First-principles data

Formula; System; Method; Remark; Result
amorphous InGaZnO4 of low density (5.24 g/cm³); "O atom (neighbours Ga at 1.94 Å (which has 5 O), In at 2.16 Å (6 O), In at 2.20 Å (4 O), In at 2.21 Å (5 O); 3.19 Å from the defect) at an O vacancy holding one H (charge 0; as H on metal; the missing O was bonded to 1 In, 1 Ga and 1 Zn; nearest metals Ga at 1.9 Å, Zn at 2.3 Å, In at 2.3 Å, Zn at 2.7 Å and In at 3.2 Å)"; HSE06 on r2SCAN geometries; "a learned potential made the glass; it may ionize in a larger cell; this form is never the stable one in HSE06"; "atomic s spin population ρs in the PAW sphere 0.010 electrons; α minus β p-electron population in the atom's PAW sphere 0.048 electrons"
amorphous In-Zn oxide (In:Zn = 1:3); "O atom (neighbours Zn at 1.90 Å (which has 3 O), Zn at 1.95 Å (4 O), In at 2.08 Å (5 O); 2.34 Å from the defect) at interstitial H (charge 0; as H on metal; nearest metals Zn at 1.7 Å, Zn at 1.9 Å, In at 2.1 Å, In at 2.7 Å and Zn at 3.1 Å)"; r²SCAN; "a learned potential made the glass; the structure isn't a minimum in HSE06; this form is never the stable one in HSE06"; "atomic s spin population ρs in the PAW sphere 0.003 electrons; α minus β p-electron population in the atom's PAW sphere 0.092 electrons"
amorphous gallium-zinc oxide (5:1 Ga:Zn); "O atom (neighbours Ga at 1.87 Å (which has 4 O), Ga at 1.87 Å (4 O), Ga at 1.89 Å (4 O); 2.83 Å from the defect) at an O vacancy holding one H (charge 0; as H on metal; the missing O was bonded to 3 Ga; nearest metals Ga at 1.7 Å, Ga at 1.8 Å, Ga at 2.0 Å, Ga at 3.2 Å and Ga at 3.5 Å)"; r²SCAN; "a learned potential made the glass; this form is never the stable one in HSE06"; "atomic s spin population ρs in the PAW sphere 0.008 electrons; α minus β p-electron population in the atom's PAW sphere 0.037 electrons"
amorphous In-Ga-Zn oxide (In:Ga:Zn = 4:1:1); "Ga atom (neighbours O at 1.79, 1.82 and 1.87 Å; nearest metal Zn at 2.74 Å; 1.77 Å from the defect) with the most spin in its sphere at an O vacancy (charge +1; the missing O was bonded to 1 In, 1 Ga and 2 Zn; nearest metals Ga at 1.8 Å, In at 2.3 Å, Zn at 2.3 Å, Zn at 2.5 Å and Zn at 3.4 Å)"; HSE06 on r2SCAN geometries; "a learned potential made the glass; it may ionize in a larger cell; this form is never the stable one in HSE06"; "atomic s spin population ρs in the PAW sphere 0.082 electrons; α minus β p-electron population in the atom's PAW sphere 0.099 electrons; l = 2 spin population in the atom's PAW augmentation sphere 0.008 electrons"
amorphous In-Ga-Zn-O (In:Ga:Zn = 1:3:2); "O atom (neighbours Ga at 1.96 Å (which has 5 O), In at 2.18 Å (6 O), Zn at 2.29 Å (5 O); H at 0.990 Å; 0.99 Å from the defect) at an O vacancy holding two H (charge +1; as one H on metal and a hydroxyl; the missing O was bonded to 2 Ga and 2 Zn; nearest metals Zn at 1.7 Å, Ga at 1.9 Å, Ga at 2.3 Å, Zn at 2.5 Å and Ga at 3.4 Å)"; HSE06 on r2SCAN geometries; "a learned potential made the glass; it may ionize in a larger cell; this form is never the stable one in HSE06"; "atomic s spin population ρs in the PAW sphere 0.007 electrons; α minus β p-electron population in the atom's PAW sphere 0.064 electrons"
amorphous In-Ga-Zn oxide (In:Ga:Zn = 1:2:1); "O atom (neighbours Ga at 1.81 Å (which has 3 O), In at 2.07 Å (5 O), Zn at 2.07 Å (4 O); 4.4 Å from the defect) at an O vacancy holding one H (charge 0; as H on metal; the missing O was bonded to 1 In, 1 Ga and 1 Zn; nearest metals Ga at 1.8 Å, In at 2.1 Å, Zn at 2.5 Å, Ga at 2.9 Å and Zn at 3.1 Å)"; HSE06 on r2SCAN geometries; "a learned potential made the glass; it may ionize in a larger cell; this form is never the stable one in HSE06"; "atomic s spin population ρs in the PAW sphere 0.004 electrons; α minus β p-electron population in the atom's PAW sphere 0.048 electrons"
amorphous In-Ga-Zn-O (In:Ga:Zn = 2:1:3); "Ga atom (neighbours O at 1.81, 1.86, 2.09 and 2.10 Å; nearest metal Zn at 2.92 Å; 1.85 Å from the defect) with the most spin in its sphere at an O vacancy (charge +1; the missing O was bonded to 2 In, 1 Ga and 1 Zn; nearest metals Ga at 1.8 Å, In at 2.3 Å, In at 2.4 Å, Zn at 2.5 Å and Ga at 3.2 Å)"; r²SCAN; "a learned potential made the glass; it may ionize in a larger cell; this form is never the stable one in HSE06"; "atomic s spin population ρs in the PAW sphere 0.052 electrons; α minus β p-electron population in the atom's PAW sphere 0.050 electrons; l = 2 spin population in the atom's PAW augmentation sphere 0.010 electrons"
amorphous In-Ga-Zn-O (In:Ga:Zn = 2:3:1); "In atom (neighbours O at 2.02, 2.06, 2.07 and 2.09 Å; nearest metal In at 3.19 Å; 2.45 Å from the defect) at an O vacancy (charge +1; the missing O was bonded to 2 In and 2 Ga; nearest metals Ga at 1.8 Å, Ga at 2.1 Å, In at 2.2 Å, In at 2.5 Å and Zn at 3.3 Å)"; LAK on r2SCAN geometries; "a learned potential made the glass; this form is never the stable one in HSE06"; "atomic s spin population ρs in the PAW sphere 0.004 electrons; α minus β p-electron population in the atom's PAW sphere 0.007 electrons; l = 2 spin population in the atom's PAW augmentation sphere 0.004 electrons"
amorphous indium-zinc oxide (1:5 In:Zn); "O atom (neighbours In at 2.12 Å (which has 4 O), In at 2.13 Å (6 O), In at 2.15 Å (5 O); 2.91 Å from the defect) at an O vacancy (charge +1; the missing O was bonded to 1 In and 3 Zn; nearest metals Zn at 2.0 Å, In at 2.0 Å, Zn at 2.3 Å, Zn at 2.4 Å and Zn at 3.6 Å)"; r²SCAN; "a learned potential made the glass; this form is never the stable one in HSE06"; "atomic s spin population ρs in the PAW sphere 0.005 electrons; α minus β p-electron population in the atom's PAW sphere 0.069 electrons"
amorphous indium-gallium oxide (1:5 In:Ga); "Ga atom (neighbours O at 1.82, 1.84, 1.86 and 1.91 Å; nearest metal Ga at 3.05 Å; 3.73 Å from the defect) at an O vacancy (charge +1; the missing O was bonded to 1 In and 2 Ga; nearest metals Ga at 1.6 Å, Ga at 1.7 Å, In at 2.6 Å, Ga at 3.3 Å and In at 3.7 Å)"; LAK on r2SCAN geometries; "a learned potential made the glass; this form is never the stable one in HSE06"; "atomic s spin population ρs in the PAW sphere 0.004 electrons; α minus β p-electron population in the atom's PAW sphere 0.005 electrons; l = 2 spin population in the atom's PAW augmentation sphere 0.001 electrons"
amorphous indium-zinc oxide (1:2 In:Zn); "Zn atom (neighbours O at 1.91, 2.00, 2.10 and 2.11 Å; H at 1.80 Å; nearest metal In at 3.05 Å; 1.8 Å from the defect) at interstitial H (charge 0; as H on metal; nearest metals Zn at 1.7 Å, Zn at 1.8 Å, Zn at 2.5 Å, Zn at 3.1 Å and In at 3.3 Å)"; HSE06 on r2SCAN geometries; "a learned potential made the glass; the structure isn't a minimum in HSE06; this form is never the stable one in HSE06"; "atomic s spin population ρs in the PAW sphere -0.014 electrons; α minus β p-electron population in the atom's PAW sphere -0.010 electrons; l = 2 spin population in the atom's PAW augmentation sphere 0.070 electrons"
amorphous In-Ga-Zn-O (In:Ga:Zn = 5:1:3); "O atom (neighbours Ga at 1.79 Å (which has 3 O), Zn at 2.01 Å (4 O), In at 2.16 Å (6 O); 3.21 Å from the defect) at an O vacancy (charge +1; the missing O was bonded to 2 In, 1 Ga and 1 Zn; nearest metals Ga at 2.1 Å, In at 2.2 Å, In at 2.5 Å, Zn at 2.5 Å and In at 3.5 Å)"; LAK on r2SCAN geometries; "a learned potential made the glass; the structure isn't a minimum in HSE06; it may ionize in a larger cell; this form is never the stable one in HSE06"; "atomic s spin population ρs in the PAW sphere 0.003 electrons; α minus β p-electron population in the atom's PAW sphere 0.040 electrons"
amorphous In-Ga-Zn-O (In:Ga:Zn = 10:1:1); "In atom (neighbours O at 2.10, 2.11, 2.13, 2.15 and 2.22 Å; nearest metal In at 3.18 Å; 2.35 Å from the defect) at an O vacancy (charge +1; the missing O was bonded to 4 In; nearest metals In at 2.2 Å, In at 2.2 Å, In at 2.3 Å, In at 2.3 Å and In at 3.4 Å)"; HSE06 on r2SCAN geometries; "a learned potential made the glass; it may ionize in a larger cell; this form is never the stable one in HSE06"; "atomic s spin population ρs in the PAW sphere 0.010 electrons; α minus β p-electron population in the atom's PAW sphere 0.006 electrons; l = 2 spin population in the atom's PAW augmentation sphere 0.004 electrons"
amorphous In-Ga-Zn-O (In:Ga:Zn = 3:1:2); "In atom (neighbours O at 2.03, 2.04, 2.08, 2.24 and 2.30 Å; nearest metal Zn at 3.01 Å; 5.35 Å from the defect) at an O vacancy (charge +1; the missing O was bonded to 1 In, 1 Ga and 2 Zn; nearest metals Ga at 1.9 Å, Zn at 2.0 Å, Zn at 2.4 Å, In at 2.6 Å and In at 3.4 Å)"; HSE06 on r2SCAN geometries; "a learned potential made the glass; this form is never the stable one in HSE06"; "atomic s spin population ρs in the PAW sphere 0.002 electrons; α minus β p-electron population in the atom's PAW sphere 0.001 electrons; l = 2 spin population in the atom's PAW augmentation sphere 0.000 electrons"
amorphous In-Ga-Zn oxide (In:Ga:Zn = 5:1:6); "O atom (neighbours Zn at 2.11 Å (which has 4 O), In at 2.14 Å (5 O), In at 2.15 Å (4 O), In at 2.17 Å (6 O); 2.61 Å from the defect) at an O vacancy (charge +1; the missing O was bonded to 1 In and 3 Zn; nearest metals Zn at 1.8 Å, In at 2.0 Å, Zn at 2.5 Å, Zn at 2.8 Å and Zn at 3.7 Å)"; r²SCAN; "a learned potential made the glass; it may ionize in a larger cell; this form is never the stable one in HSE06"; "atomic s spin population ρs in the PAW sphere 0.008 electrons; α minus β p-electron population in the atom's PAW sphere 0.064 electrons"
amorphous Ga2O3; "O atom (neighbours Ga at 1.82 Å (which has 4 O), Ga at 1.83 Å (4 O); H at 2.03 Å; 2.03 Å from the defect) with the most spin in its sphere at interstitial H (charge 0; as H on metal; nearest metals Ga at 1.8 Å, Ga at 2.2 Å, Ga at 2.6 Å, Ga at 2.8 Å and Ga at 3.4 Å)"; LAK on r2SCAN geometries; "a learned potential made the glass; this form is never the stable one in HSE06"; "atomic s spin population ρs in the PAW sphere 0.008 electrons; α minus β p-electron population in the atom's PAW sphere 0.340 electrons"
amorphous Ga-Zn oxide (Ga:Zn = 1:2); "Ga atom (neighbours O at 1.81, 1.83, 1.86 and 1.91 Å; nearest metal Zn at 2.91 Å; 3.21 Å from the defect) at interstitial H (charge 0; as H on metal; nearest metals Zn at 1.7 Å, Zn at 1.9 Å, Zn at 2.9 Å, Zn at 3.0 Å and Ga at 3.1 Å)"; LAK on r2SCAN geometries; "a learned potential made the glass; this form is never the stable one in HSE06"; "atomic s spin population ρs in the PAW sphere -0.002 electrons; α minus β p-electron population in the atom's PAW sphere -0.002 electrons; l = 2 spin population in the atom's PAW augmentation sphere 0.002 electrons"
amorphous In-Ga-Zn-O (In:Ga:Zn = 2:1:2); "In atom (neighbours O at 2.01, 2.07, 2.08 and 2.09 Å; nearest metal Zn at 3.07 Å; 2.09 Å from the defect) at an O vacancy (charge +1; the missing O was bonded to 2 In and 1 Zn; nearest metals In at 2.0 Å, In at 2.1 Å, Zn at 2.3 Å, Zn at 2.9 Å and Ga at 3.6 Å)"; r²SCAN; "a learned potential made the glass; it may ionize in a larger cell; this form is never the stable one in HSE06"; "atomic s spin population ρs in the PAW sphere 0.023 electrons; α minus β p-electron population in the atom's PAW sphere 0.019 electrons; l = 2 spin population in the atom's PAW augmentation sphere 0.008 electrons"
amorphous gallium-zinc oxide (1:1 Ga:Zn); "O atom (neighbours Ga at 1.86 Å (which has 4 O), Ga at 1.87 Å (4 O), Zn at 2.01 Å (4 O); 2.56 Å from the defect) at interstitial H (charge 0; as H on metal; nearest metals Zn at 1.7 Å, Zn at 2.0 Å, Ga at 3.0 Å, Ga at 3.1 Å and Ga at 3.1 Å)"; HSE06 on r2SCAN geometries; "a learned potential made the glass; this form is never the stable one in HSE06"; "atomic s spin population ρs in the PAW sphere 0.007 electrons; α minus β p-electron population in the atom's PAW sphere 0.083 electrons"
amorphous In-Ga oxide (In:Ga = 1:2); "In atom (neighbours O at 2.09, 2.14, 2.18, 2.28 and 2.42 Å; nearest metal In at 3.13 Å; 2.01 Å from the defect) at an O vacancy (charge +1; the missing O was bonded to 2 In and 1 Ga; nearest metals Ga at 1.7 Å, In at 2.0 Å, In at 2.3 Å, Ga at 3.4 Å and Ga at 3.4 Å)"; LAK on r2SCAN geometries; "a learned potential made the glass; this form is never the stable one in HSE06"; "atomic s spin population ρs in the PAW sphere 0.043 electrons; α minus β p-electron population in the atom's PAW sphere 0.029 electrons; l = 2 spin population in the atom's PAW augmentation sphere 0.007 electrons"